| Formula | Symmetry | System | Method | Remark | Result |
|---|---|---|---|---|---|
| SnGe2F6 | C2/c | holes | r²SCAN + SOC | - | Seebeck coefficient (1e+18 cm⁻³ doping, 600 K) 732 μV/K; Seebeck coefficient (1e+19 cm⁻³ doping, 600 K) 533 μV/K; Seebeck coefficient (1e+20 cm⁻³ doping, 600 K) 335 μV/K; Seebeck coefficient (1e+21 cm⁻³ doping, 600 K) 140 μV/K |
| tetragonal niobium boride (Nb3B2) | P4/mbm, tetragonal | holes | r²SCAN + SOC | The undoped crystal's own electrons and holes change the coefficient by 10 μV/K or more up to 10²¹ per cm³ at 300 K, up to 10²¹ at 600 K and up to 10²¹ at 900 K, and the second set's often at heavier doping and lower temperature too. Those values hang on the overlap, and on giving electrons and holes the same relaxation time. r2SCAN can close a real gap | Seebeck coefficient (1e+18 cm⁻³ doping, 600 K) 8 μV/K; Seebeck coefficient (1e+19 cm⁻³ doping, 600 K) 8 μV/K; Seebeck coefficient (1e+20 cm⁻³ doping, 600 K) 8 μV/K; Seebeck coefficient (1e+21 cm⁻³ doping, 600 K) 7 μV/K |
| KMgBi | P4/nmm | electrons | r²SCAN + SOC | The undoped crystal's own electrons and holes change the coefficient by 10 μV/K or more up to 10¹⁸ per cm³ at 900 K, and the second set's often at heavier doping and lower temperature too. Those values hang on the gap, and on giving electrons and holes the same relaxation time. r2SCAN usually makes a gap too narrow. HSE06 gives these bands a gap of 0.46 eV | Seebeck coefficient (1e+18 cm⁻³ doping, 600 K) -270 μV/K; Seebeck coefficient (1e+19 cm⁻³ doping, 600 K) -114 μV/K |
| triclinic P1 S1 Se3 Y1 | P-1, triclinic | holes | HSE06 + SOC | - | Seebeck coefficient (1e+18 cm⁻³ doping, 600 K) 681 μV/K; Seebeck coefficient (1e+19 cm⁻³ doping, 600 K) 483 μV/K; Seebeck coefficient (1e+20 cm⁻³ doping, 600 K) 289 μV/K; Seebeck coefficient (1e+21 cm⁻³ doping, 600 K) 122 μV/K |
| tetragonal Ca4 O1 P1 Sb1 | I4mm, tetragonal | holes | r²SCAN + SOC | - | Seebeck coefficient (1e+18 cm⁻³ doping, 600 K) 552 μV/K; Seebeck coefficient (1e+19 cm⁻³ doping, 600 K) 358 μV/K; Seebeck coefficient (1e+20 cm⁻³ doping, 600 K) 188 μV/K; Seebeck coefficient (1e+21 cm⁻³ doping, 600 K) 79 μV/K |
| Sr3Ge2N2 | P21/m | electrons | r²SCAN + SOC | The undoped crystal's own electrons and holes change the coefficient by 10 μV/K or more up to 10²¹ per cm³ at 300 K, up to 10²¹ at 600 K and up to 10²¹ at 900 K, and the second set's often at heavier doping and lower temperature too. Those values hang on the overlap, and on giving electrons and holes the same relaxation time. r2SCAN can close a real gap. HSE06 gives these bands no gap | Seebeck coefficient (1e+18 cm⁻³ doping, 600 K) -7 μV/K; Seebeck coefficient (1e+19 cm⁻³ doping, 600 K) -7 μV/K; Seebeck coefficient (1e+20 cm⁻³ doping, 600 K) -7 μV/K; Seebeck coefficient (1e+21 cm⁻³ doping, 600 K) -4 μV/K |
| hexagonal zinc molybdenum nitride (ZnMoN2) | P6_3mc, hexagonal | holes | r²SCAN + SOC | The undoped crystal's own electrons and holes change the coefficient by 10 μV/K or more up to 10¹⁹ per cm³ at 300 K, up to 10²⁰ at 600 K and up to 10²⁰ at 900 K, and the second set's often at heavier doping and lower temperature too. Those values, of which some even have their sign reversed, hang on the gap, and on giving electrons and holes the same relaxation time. r2SCAN usually makes a gap too narrow. HSE06 gives these bands a gap of 0.53 eV | Seebeck coefficient (1e+18 cm⁻³ doping, 600 K) -93 μV/K; Seebeck coefficient (1e+19 cm⁻³ doping, 600 K) -60 μV/K; Seebeck coefficient (1e+20 cm⁻³ doping, 600 K) 108 μV/K |
| NaAlSi2O6 jadeite | - | electrons | HSE06 + SOC | - | Seebeck coefficient (1e+18 cm⁻³ doping, 600 K) -476 μV/K; Seebeck coefficient (1e+19 cm⁻³ doping, 600 K) -281 μV/K; Seebeck coefficient (1e+20 cm⁻³ doping, 600 K) -111 μV/K |